Computed values

Task: estimate the GGA-PBEsol result for cubic strontium indium oxide Sr₃InO (space group Pm3̄m) (+2% biaxial strain in the (001) plane, other dimensions held).
Answer: lowest zone-center optical phonon frequency (negative if imaginary) 77.47 cm-1, 300 K lattice-scattering resistivity in the basal plane 93.95 μΩ-cm, 300 K lattice-scattering resistivity along c 88.32 μΩ-cm, electron-phonon coupling constant λ 0.520 and electron mean free path (EMFP) at 300 K 3.308 nm

Task: estimate the HSE result for Hf3Rh2Cu (space group P4/mmm).
Answer: electronic density of states near the Fermi level (within about 0.4 eV) 0.561 states/eV per atom

Q: What does r²SCAN+rVV10 give for cubic VMo₃ intermetallic (space group Fm3̄m)?
A: The electronic density of states near the Fermi level (within about 0.2 eV) is 0.510 states/eV per atom and the average electron speed at the Fermi level is 6.658 10⁵ m/s.

Q: What does vdW-DF-cx give for rhombohedral BaLa₂Ir intermetallic (space group R3m)?
A: The ΔE_f is -0.3 eV/atom.